DFT results

1. clean (110) surface of W, reaction NMe2* → MeN=CH2* + H* (ligand's decomposition on a metal; following HNMe2 → NMe2* + H), cell cross-section 1.13 nm² parallel to the surface: r2SCAN+rVV10 TS bond length of the C–H bond that is cleaved 1.46 Å, minimum possible magnitude of the imaginary frequency at the saddle point 1100 cm-1